Simulation summary

Task: estimate the DFT (r2SCAN) result for a Sn atom occupying a Pd lattice site (SnPd) in L12 PdCu<sub>3</sub> in Pm-3m, no. 221 (site fraction 1/8).
Answer: density of states within about 0.4 eV of the Fermi level 0.274 states/eV per atom

Task: estimate the r²SCAN-L result for Zr2Mo6S15Cl in P1.
Answer: density of states within about 0.4 eV of the Fermi level 0.260 states/eV per atom

Task: estimate the DFT-LDA result for a neutral Te-on-Ge antisite (TeGe) in monoclinic Ag<sub>2</sub>GeTe<sub>3</sub> in Cm, no. 8 (30-atom supercell).
Answer: density of states within about 0.4 eV of the Fermi level 0.234 states/eV per atom

Q: What does DFT (r2SCAN) give for a neutral Y-on-Ga antisite in LaYGa2 in P4/mmm (32-atom cell)?
A: The density of states within about 0.4 eV of the Fermi level is 0.664 states/eV per atom.

Task: estimate the AM05+SOC result for orthorhombic TiNbCo<sub>2</sub>Pt<sub>2</sub>Al<sub>2</sub> in C222, no. 21.
Answer: density of states within about 0.4 eV of the Fermi level 0.717 states/eV per atom, largest spin moment on one atom 0.422 μB and largest orbital moment on one atom, in size 0.016 μB

Q: What does DFT (PBEsol) give for an O atom occupying a N lattice site (ON) (next to 5 Hf and 1 Ti) in monoclinic Hf<sub>2</sub>TiN<sub>2</sub> in C2/m, no. 12 (site fraction 1/12)?
A: The density of states within about 0.4 eV of the Fermi level is 0.451 states/eV per atom.

Q: What does hybrid DFT (HSE06) give for a S atom occupying a C lattice site (SC) in orthorhombic Hf<sub>3</sub>CP in Cmcm, no. 63 (site fraction 1/6)?
A: The density of states within about 0.4 eV of the Fermi level is 0.265 states/eV per atom.

Task: estimate the LAK result for orthorhombic NbC in Amm2, no. 38.
Answer: density of states within about 0.4 eV of the Fermi level 0.710 states/eV per atom

Q: What does DFT (r2SCAN) give for Hf2SnS5Te in P3m1?
A: The density of states within about 0.4 eV of the Fermi level is 0.124 states/eV per atom.

Task: estimate the r²SCAN+SOC result for a neutral vacant Hf site (VHf) in tetragonal HfRh<sub>4</sub>Zn<sub>2</sub>Ga in P4/mmm, no. 123 (32-atom supercell).
Answer: density of states within about 0.4 eV of the Fermi level 0.373 states/eV per atom

Task: estimate the AM05 result for an Au atom occupying a Cu lattice site (AuCu) in cubic LaYCu<sub>2</sub> in Fm-3m, no. 225 (site fraction 1/16).
Answer: density of states within about 0.4 eV of the Fermi level 0.905 states/eV per atom

Task: estimate the WC result for As substituting for P (next to 2 Pd and 2 Si) in PdSi2P3 in Imm2 (1 in 15).
Answer: density of states within about 0.4 eV of the Fermi level 0.154 states/eV per atom

Task: estimate the DFT (PBEsol) result for a Si atom occupying an In lattice site (SiIn) (next to 8 In and 4 Sn) in tetragonal In<sub>3</sub>Sn<sub>4</sub> in I4/mmm, no. 139 (site fraction 1/15).
Answer: density of states within about 0.4 eV of the Fermi level 0.483 states/eV per atom

Q: What does DFT (r2SCAN) give for an In atom occupying an Au lattice site (InAu) in tetragonal Pd<sub>9</sub>Au<sub>2</sub>Ag in P4/mmm, no. 123 (12.5% In-doped)?
A: The density of states within about 0.4 eV of the Fermi level is 1.060 states/eV per atom.

Q: What does PBEsol+U give for an Y atom occupying a Ca lattice site (YCa) in orthorhombic Ca<sub>2</sub>CuO<sub>3</sub> in Immm, no. 71 (25% Y-doped)?
A: The density of states within about 0.4 eV of the Fermi level is 0.220 states/eV per atom.

Q: What does WC give for Cu3Au-type NbIr<sub>3</sub>?
A: The density of states within about 0.4 eV of the Fermi level is 0.451 states/eV per atom.

Q: What does DFT (PBEsol) give for hexagonal PtAg<sub>3</sub> in P-6m2, no. 187?
A: The density of states within about 0.4 eV of the Fermi level is 0.341 states/eV per atom, the shear modulus (Hill average) is 50.25 GPa, the Young's modulus (Hill average) is 136.0 GPa, the elastic constant C11 is 253.0 GPa, the elastic constant C12 is 129.6 GPa and the elastic constant C13 is 96.54 GPa.

Task: estimate the r²SCAN+D3(BJ) result for a neutral Te-on-Se antisite (site 3 of 8) in Hf4ZrSe8Te2 in P3m1 (45-atom cell).
Answer: density of states within about 0.4 eV of the Fermi level 0.168 states/eV per atom

Q: What does DFT (PBEsol) give for Ti5Rh3 in P4/mmm?
A: The density of states within about 0.4 eV of the Fermi level is 0.843 states/eV per atom.

Q: What does DFT (r2SCAN) give for a Sc atom occupying an In lattice site (ScIn) in cubic InTe in Fm-3m, no. 225 (site fraction 1/16)?
A: The density of states within about 0.4 eV of the Fermi level is 0.422 states/eV per atom.

Task: estimate the hybrid DFT (HSE06) result for Sc3Co2Pd in P4/mmm.
Answer: density of states within about 0.4 eV of the Fermi level 0.345 states/eV per atom, spin polarisation near the Fermi level 33.70 % and largest spin moment on one atom 1.559 μB

Task: estimate the DFT (r2SCAN) result for a Zn atom occupying a Mg lattice site (ZnMg) in tetragonal Mg<sub>2</sub>Rh<sub>5</sub>B<sub>2</sub>Ge in P4/mbm, no. 127 (25% Zn-doped).
Answer: density of states within about 0.4 eV of the Fermi level 0.212 states/eV per atom

Q: What does hybrid DFT (HSE06) give for orthorhombic Pd<sub>5</sub>Si in Cmcm, no. 63?
A: The density of states within about 0.4 eV of the Fermi level is 0.433 states/eV per atom.

Task: estimate the r²SCAN+rVV10+SOC result for a neutral Pt vacancy (site 2 of 3) in ZrPt5Zn4 in P4/mmm (40-atom cell).
Answer: density of states within about 0.4 eV of the Fermi level 0.358 states/eV per atom